binary-encounter-Bethe (BEB) theory on G0W0 levels//ωB97X-D3(BJ) run on gaseous SnCl2(CO), name: carbonyldichlorotin (remark: not checked against measurements) finished: electron energy at the peak of the ionization cross section = 66 eV
r2SCAN ΔSCF run on non-crystalline In-Ga oxide of metal composition In:Ga = 1:2, O atom (neighbours Ga at 1.85 Å (which has 4 O), Ga at 1.86 Å (4 O), In at 2.11 Å (5 O)), quenched, defect-free, sample ID 8 (remark: not checked against measurements; a learned potential made the glass) finished: core-level O 1s binding-energy shift (relative to its element's mean in the defect-free film) = 0.39 eV